Simulation summary

Task: estimate the HISS result for Ni2RhAl (P4/mmm, tetragonal) (remark: doubtful: it relaxed to a cell whose proportions differ from the given one's by over 8%; without LO-TO splitting).
Answer: top zone-centre optical mode 304 1/cm

Task: estimate the DFT (PBEsol) result for La2Sc3P4As (Imm2, orthorhombic) (+1.6% biaxial strain in the (010) plane) (remark: without LO-TO splitting).
Answer: top zone-centre optical mode 323 1/cm

Q: What does hybrid DFT (HSE06) give for EuAgSeF (P4/nmm, tetragonal) (remark: without LO-TO splitting)?
A: The top zone-centre optical mode is 276 1/cm.

Task: estimate the DFT (PBEsol) result for Ba2Ir2RhAuB4 (C222, orthorhombic) (remark: without LO-TO splitting).
Answer: top zone-centre optical mode 633 1/cm

Task: estimate the DFT (PBEsol) result for CoNiAgIr (Pmm2, orthorhombic) (+0.5% uniaxial strain along [010]) (remark: without LO-TO splitting).
Answer: top zone-centre optical mode 255 1/cm

Task: estimate the PET-OMAD-S (machine-learned potential) result for HfZr4Ag (P4/mmm, tetragonal) (remark: without LO-TO splitting).
Answer: top zone-centre optical mode 175 1/cm

Q: What does DFT (PBEsol) give for AcZn2PN4 (I-42m, tetragonal) (+2.25% biaxial strain in the (100) plane, other dimensions held) (remark: without LO-TO splitting)?
A: The top zone-centre optical mode is 808 1/cm.

Task: estimate the DFT (PBEsol) result for Mg2ScNbO6 (R3) (remark: without LO-TO splitting).
Answer: top zone-centre optical mode 761 1/cm

Task: estimate the PET-OMAD-S+D3(BJ) (machine-learned potential) result for RuIn3 (P42/mnm, tetragonal) (-1% biaxial strain in the (110) plane) (remark: without LO-TO splitting).
Answer: top zone-centre optical mode 275 1/cm

Q: What does PET-OMat-S (machine-learned potential) give for magnesium boronitride (P4/mmm, tetragonal) (+1.5% biaxial strain in the (001) plane) (remark: without LO-TO splitting)?
A: The top zone-centre optical mode is 1713 1/cm.

Task: estimate the DFT (r2SCAN) result for La3LuO6 (P3m1, trigonal) (+3.6% uniaxial strain along [0001], other dimensions held) (remark: without LO-TO splitting).
Answer: top zone-centre optical mode 532 1/cm

Q: What does PET-OMat-S (machine-learned potential) give for Lu2N (R-3m, rhombohedral) (on the lattice of Sc2N) (remark: without LO-TO splitting)?
A: The top zone-centre optical mode is 478 1/cm.

Task: estimate the DFT (PBEsol) result for Pd3Zn (Pm-3m) (remark: without LO-TO splitting).
Answer: top zone-centre optical mode 230 1/cm

Task: estimate the PET-OMat-S (machine-learned potential) result for WIrCu (P4/nmm, tetragonal) (remark: without LO-TO splitting).
Answer: top zone-centre optical mode 228 1/cm

Q: What does DFT (r2SCAN) give for La4Ag3Zn (P4/mmm, tetragonal) (remark: without LO-TO splitting)?
A: The top zone-centre optical mode is 116 1/cm.

Task: estimate the DFT (r2SCAN) result for Ti2N2O (I4/mmm, tetragonal) (remark: without LO-TO splitting).
Answer: top zone-centre optical mode 783 1/cm

Q: What does DFT (PBEsol) give for SrZn2GaGe (Imm2, orthorhombic) (remark: without LO-TO splitting)?
A: The top zone-centre optical mode is 216 1/cm.

Task: estimate the MACE-MPA-0 (machine-learned potential) result for Mg2BeO3 (Cc, monoclinic) (remark: without LO-TO splitting).
Answer: top zone-centre optical mode 681 1/cm

In experiments on ZrO2 (monoclinic, P21/c) at ambient pressure, the highest zone-centre phonon is 757 cm⁻¹ (highest Raman-active mode, Raman spectroscopy).
Q: What does DFT (PBEsol) give for anatase-type zirconium(IV) oxide (at 8 GPa) (remark: without LO-TO splitting)?
A: The top zone-centre optical mode is 655 1/cm.

Task: estimate the DFT (PBEsol) result for CaCdBr2 (R-3m, rhombohedral) (remark: without LO-TO splitting).
Answer: top zone-centre optical mode 239 1/cm

Q: What does PET-OMat-S (machine-learned potential) give for Ag2CuIn (P4/mmm, tetragonal) (remark: without LO-TO splitting)?
A: The top zone-centre optical mode is 158 1/cm.

Task: estimate the DFT (r2SCAN) result for K4BeAs2 (R-3m) (remark: without LO-TO splitting).
Answer: top zone-centre optical mode 791 1/cm

Task: estimate the DFT (PBEsol) result for CrRh4 (I4/m, tetragonal) (+1% uniaxial strain along [100], other dimensions held) (remark: without LO-TO splitting).
Answer: top zone-centre optical mode 228 1/cm

Q: What does PET-OMAD-S (machine-learned potential) give for PbSnSe2 (P4/mmm) (-1.6% biaxial strain in the (001) plane) (remark: without LO-TO splitting)?
A: The top zone-centre optical mode is 99 1/cm.